Calculated properties

r2SCAN+rVV10, against HSE06's band edges predicts that N in an interstitial position in SiTeS (P21/c) has an acceptor transition level relative to the valence band maximum of 1.43 eV and a depth of the deepest CTL from the closest band edge of 1.24 eV.
r2SCAN, against HSE06's band edges gives a Hf-on-Nb substitution in monoclinic wolframite ScNbO4 an acceptor transition level relative to the valence band maximum of 0.99 eV and a depth of the deepest CTL from the closest band edge of 0.99 eV.
r2SCAN+rVV10, against HSE06's band edges gives a Mn-on-Sn substitution in MgZnSn2As4 (I-4) an acceptor transition level relative to the valence band maximum of 0.39 eV, a depth of the deepest CTL from the closest band edge of 0.39 eV, a defect emission peak energy of 0.46 eV and a classical capture barrier height in the configuration coordinate diagram of 0.44 eV.
r2SCAN, against HSE06's band edges gives a Na-on-Ca substitution in triclinic CaGe2O5 an acceptor transition level relative to the valence band maximum of 1.48 eV.
a hydrogen-like model (on r2SCAN+rVV10's band mass) gives F in an interstitial position in SnGeTe2 (Pm) (remark: a hydrogen-like estimate) an acceptor transition level relative to the valence band maximum of 0.00 eV and a depth of the deepest CTL from the closest band edge of 0.00 eV.
a hydrogen-like model (on r2SCAN's band mass) gives a Mg-on-Ga substitution in Ga3AlP4 (I-42m) (remark: a hydrogen-like estimate) an acceptor transition level relative to the valence band maximum of 0.07 eV and a depth of the deepest CTL from the closest band edge of 0.07 eV.
r2SCAN+rVV10, against HSE06's band edges gives an Ag-on-Zn substitution in MgZnSe2 (Pmn21) an acceptor transition level relative to the valence band maximum of 1.05 eV and a depth of the deepest CTL from the closest band edge of 1.05 eV.
r2SCAN, against HSE06's band edges gives a Ni-on-Al substitution in YAl3N4 (Cm) an acceptor transition level relative to the valence band maximum of 1.67 eV and a depth of the deepest CTL from the closest band edge of 1.67 eV.